Simulation summary

Task: estimate the PBEsol+DMFT result for Cu2Co (space group #187).
Answer: maximum PM-phase persistent d-shell moment 1.021 μ_B, highest instantaneous on-site magnetic moment of the d electrons 1.659 μ_B and ratio of the quasiparticle effective mass to the band mass 2.851

Q: What does PBEsol+DMFT give for the Ni2PdFe2Mn(110) surface (space group #99) (3.7-Å-thick slab)?
A: The maximum PM-phase persistent d-shell moment is 3.992 μ_B and the highest instantaneous on-site magnetic moment of the d electrons is 4.065 μ_B.

Q: What does PBEsol+DMFT give for CrTi4CN4 (space group #160)?
A: The maximum PM-phase persistent d-shell moment is 2.452 μ_B and the highest instantaneous on-site magnetic moment of the d electrons is 2.784 μ_B.

Q: What does PBEsol+DMFT give for the point defect V_Ge^{×} in Fe6Ge2P (space group #189) (27-atom simulation cell)?
A: The maximum PM-phase persistent d-shell moment is 2.000 μ_B and the highest instantaneous on-site magnetic moment of the d electrons is 2.418 μ_B.

Task: estimate the PBEsol+DMFT result for Cl substituting for F in KCuF3 (space group Pm-3m) (16.7% Cl).
Answer: maximum PM-phase persistent d-shell moment 0.963 μ_B and highest instantaneous on-site magnetic moment of the d electrons 0.983 μ_B

Q: What does PBEsol+DMFT give for TiNi martensite?
A: The maximum PM-phase persistent d-shell moment is 0.118 μ_B, the highest instantaneous on-site magnetic moment of the d electrons is 1.631 μ_B and the ratio of the quasiparticle effective mass to the band mass is 1.212.

Q: What does PBEsol+DMFT give for the point defect V_Mn^{×} in Ru2MnAs (space group #123) (32-atom simulation cell)?
A: The maximum PM-phase persistent d-shell moment is 3.450 μ_B and the highest instantaneous on-site magnetic moment of the d electrons is 3.640 μ_B.

Task: estimate the PBEsol+DMFT result for the point defect Ga_As in Ni5ZrAs (space group #123) (on 1 of 4 sublattice sites).
Answer: maximum PM-phase persistent d-shell moment 0.043 μ_B and highest instantaneous on-site magnetic moment of the d electrons 1.023 μ_B

Q: What does PBEsol+DMFT give for cubic perovskite SrFeO3 (space group Pm-3m)?
A: The maximum PM-phase persistent d-shell moment is 3.704 μ_B and the highest instantaneous on-site magnetic moment of the d electrons is 3.870 μ_B.

Q: What does PBEsol+DMFT give for Ni3PdCo (space group #160)?
A: The maximum PM-phase persistent d-shell moment is 1.295 μ_B, the highest instantaneous on-site magnetic moment of the d electrons is 1.785 μ_B and the ratio of the quasiparticle effective mass to the band mass is 2.783.

Task: estimate the PBEsol+DMFT result for the point defect S_O (4-fold site) in Ni2La2O5 (space group #15) (on 1 of 20 sublattice sites) (remark: doubtful: the cells may be in different spin or electronic states, so their differences needn't come from the stated change).
Answer: maximum PM-phase persistent d-shell moment 1.786 μ_B and highest instantaneous on-site magnetic moment of the d electrons 1.860 μ_B

Task: estimate the PBEsol+DMFT result for Al4CuRh3 (space group #47).
Answer: maximum PM-phase persistent d-shell moment 0.077 μ_B and highest instantaneous on-site magnetic moment of the d electrons 1.111 μ_B

Task: estimate the PBEsol+DMFT result for the point defect V_In^{×} (site 1 of 2) in In2ZnRh4Fe (space group #123) (32-atom simulation cell).
Answer: maximum PM-phase persistent d-shell moment 3.024 μ_B and highest instantaneous on-site magnetic moment of the d electrons 3.147 μ_B

Q: What does PBEsol+DMFT give for the point defect S_F in TiNaRb2F6 (space group #225) (on 1 of 24 sublattice sites)?
A: The maximum PM-phase persistent d-shell moment is 0.976 μ_B and the highest instantaneous on-site magnetic moment of the d electrons is 1.218 μ_B.

Q: What does PBEsol+DMFT give for VNbMo2Se8 (space group #25)?
A: The maximum PM-phase persistent d-shell moment is 0.416 μ_B, the highest instantaneous on-site magnetic moment of the d electrons is 1.859 μ_B and the ratio of the quasiparticle effective mass to the band mass is 1.241.

Q: What does PBEsol+DMFT give for the GaNiAg2F8(010) surface (space group #65) (7.4-Å-thick slab)?
A: The maximum PM-phase persistent d-shell moment is 1.900 μ_B and the highest instantaneous on-site magnetic moment of the d electrons is 1.926 μ_B.

Q: What does PBEsol+DMFT give for the point defect Ni_Co in CoFe5Si2 (space group #115) (on 1 of 4 sublattice sites)?
A: The maximum PM-phase persistent d-shell moment is 2.393 μ_B and the highest instantaneous on-site magnetic moment of the d electrons is 2.643 μ_B.

Q: What does PBEsol+DMFT give for the point defect Mo_Ti (3-fold site) in Ti4Hf4C5 (space group #160) (x_Mo = 25%)?
A: The maximum PM-phase persistent d-shell moment is 0.091 μ_B and the highest instantaneous on-site magnetic moment of the d electrons is 1.771 μ_B.

Q: What does PBEsol+DMFT give for Y2IrNiZn (space group Imm2)?
A: The maximum PM-phase persistent d-shell moment is 0.038 μ_B, the highest instantaneous on-site magnetic moment of the d electrons is 0.984 μ_B and the ratio of the quasiparticle effective mass to the band mass is 1.056.

Q: What does PBEsol+DMFT give for the Zn2Ni6N(111) surface (space group #225) (4.2-Å-thick slab)?
A: The maximum PM-phase persistent d-shell moment is 0.248 μ_B, the highest instantaneous on-site magnetic moment of the d electrons is 1.032 μ_B and the ratio of the quasiparticle effective mass to the band mass is 1.794.

Q: What does PBEsol+DMFT give for Si substituting for Al (4-fold site) in RuPtAl4 (space group R-3m) (1 in 16)?
A: The maximum PM-phase persistent d-shell moment is 0.040 μ_B and the highest instantaneous on-site magnetic moment of the d electrons is 1.351 μ_B.

Task: estimate the PBEsol+DMFT result for HfFe4Ge6 (space group I-42m).
Answer: maximum PM-phase persistent d-shell moment 0.102 μ_B and highest instantaneous on-site magnetic moment of the d electrons 1.641 μ_B

Task: estimate the PBEsol+DMFT result for the InNi2Co2Sb(11-20) surface (space group #187) (8.5-Å-thick slab) (remark: not the ground state).
Answer: maximum PM-phase persistent d-shell moment 1.079 μ_B, highest instantaneous on-site magnetic moment of the d electrons 1.656 μ_B and ratio of the quasiparticle effective mass to the band mass 2.645

Q: What does PBEsol+DMFT give for the point defect V_F^{×} (site 1 of 6) in Zr2CuNaF11 (space group #2) (30-atom simulation cell)?
A: The maximum PM-phase persistent d-shell moment is 0.976 μ_B and the highest instantaneous on-site magnetic moment of the d electrons is 0.994 μ_B.